First-principles data

Sc2HfCo3 (P4/mmm) was studied in r²SCAN, where its saturation magnetization equals 0.16 T and its P(E$_F$) equals 49 %.